Calculated properties

wurtzite AlN (space group P63mc), S on N's site next to Sc on Al's site, charge 0, spin 1/2, about Cs symmetry, nucleus: N with 4 Al at 1.87 to 1.91 Å, 5.34 Å from the atom with the most spin | hybrid DFT (HSE06) (remark: rough, as it's sensitive to the k-mesh) | smallest-magnitude principal value of the ¹⁴N hyperfine tensor 3.50 MHz | ¹⁴N principal hyperfine coupling constant (middle by magnitude) 3.52 MHz | principal ¹⁴N hyperfine coupling constant of largest magnitude 3.99 MHz | part of the ¹⁴N hyperfine constant a_iso due to core-electron spin polarization -0.04 MHz
wurtzite GaN, complex of iron substituting for gallium and lithium substituting for gallium, charge 0, spin 5/2, about C1 symmetry, nucleus: N with 3 Ga at 1.94 to 1.96 Å and 1 Li at 2.30 Å, 3.84 Å from the atom with the most spin | hybrid DFT (HSE06) (remark: the ground state is unsure; may be spin-contaminated) | smallest-magnitude principal value of the ¹⁴N hyperfine tensor -1.78 MHz | ¹⁴N principal hyperfine coupling constant (middle by magnitude) -1.90 MHz | principal ¹⁴N hyperfine coupling constant of largest magnitude 19.9 MHz | part of the ¹⁴N hyperfine constant a_iso due to core-electron spin polarization -7.31 MHz
HfO2 (space group Pca21), N on O's site next to Ta on Hf's site, charge +1, spin 1/2, on the O site with 3 Hf at a mean 2.10 Å, about C1 symmetry, nucleus: N with 1 Ta at 2.00 Å and 2 Hf at 2.25 to 2.26 Å, part of the defect and with the most spin | hybrid DFT (HSE06) (remark: the electron may be partly the host's own) | smallest-magnitude principal value of the ¹⁴N hyperfine tensor -15.2 MHz | ¹⁴N principal hyperfine coupling constant (middle by magnitude) -16.3 MHz | principal ¹⁴N hyperfine coupling constant of largest magnitude 95.4 MHz | part of the ¹⁴N hyperfine constant a_iso due to core-electron spin polarization -38.0 MHz
h-BN (space group No. 194), complex of carbon substituting for nitrogen and oxygen substituting for nitrogen, at the measured lattice, charge +1, spin 1/2, about Cs symmetry, nucleus: N with 3 B at 1.42 to 1.46 Å, 2.52 Å from the atom with the most spin | hybrid DFT (HSE06) | smallest-magnitude principal value of the ¹⁴N hyperfine tensor -0.30 MHz | ¹⁴N principal hyperfine coupling constant (middle by magnitude) -0.87 MHz | principal ¹⁴N hyperfine coupling constant of largest magnitude 3.85 MHz | part of the ¹⁴N hyperfine constant a_iso due to core-electron spin polarization -1.55 MHz